Calculated properties

With r²SCAN+rVV10, we obtain for Ce3SbTe2 in #71 a V/N of 33 Å^3/atom. Calculations on Na3LaO3 in #148 with hybrid DFT (HSE06) yield a V/N of 16 Å^3/atom. With HSE06+D3, we obtain for AlTe in #160 a V/N of 29 Å^3/atom. Calculations on GaAl2P3 in #9 with DFT (r2SCAN) yield a V/N of 20 Å^3/atom. With r²SCAN+rVV10, we obtain for Ga2MoO6 in P42/mnm a V/N of 10 Å^3/atom. With r²SCAN+rVV10, we obtain for ordered ZnTe0.25Se0.75 in #121 a V/N of 24 Å^3/atom. With optB86b-vdW, we obtain for TeI3Cl in #31 a V/N of 39 Å^3/atom. With DFT (r2SCAN), we obtain for ScZr4N5 in #87 a V/N of 12 Å^3/atom. With HSEsol, we obtain for Rb2Cd3SnP4 in Cm a V/N of 26 Å^3/atom. With DFT (r2SCAN), we obtain for CuIn3Se5 in #1 a V/N of 27 Å^3/atom. With DFT (r2SCAN), we obtain for Sr2W2N5 in #12 a V/N of 16 Å^3/atom. With r²SCAN+rVV10, we obtain for Sb4As3S in Pm a V/N of 25 Å^3/atom.